Computed values

methylated amorphous SiO₂ with 2.8 Si-CH₃/nm² and 1.4 OH/nm² (model of SiOCH), (1-ethyl-1,4-cyclohexadiene)(ethylbenzene)ruthenium adsorbed, cell footprint 1.45 nm² by optB88-vdW//r²SCAN+rVV10 (remark: not checked against measurements; one patch of a glass that a learned potential made; the slab may have a lower form) -> energy change on adsorption of the intact molecule (negative if bound) -1.13 eV
a-InGaZnO₄ obtained at a quenching rate of 270 K ps⁻¹, Zn atom (bonded to 4 O at 1.93 to 2.04 Å), no defects, quench #2 by r²SCAN with semicore states (remark: such values missed their lab check; a learned potential made the glass) -> electric quadrupole interaction constant C_Q(⁶⁷Zn) -23.1 MHz
TaSnS₂ [P6₃/mmc], r²SCAN geometry by DFT (r2SCAN) -> Sharvin conductance per unit area through the (0001) plane 0.111 ×10¹⁵ S/m², Sharvin conductance per unit area through the (101̄0) plane 0.359 ×10¹⁵ S/m², Sharvin conductance per unit area through the (112̄0) plane 0.342 ×10¹⁵ S/m², Sharvin conductance per unit area through the (101̄1) plane 0.359 ×10¹⁵ S/m²
the gas-phase reaction CH3I → CH2I + H by CCSD(T)//PBE0-D3(BJ) -> BDE_298 421.4 kJ/mol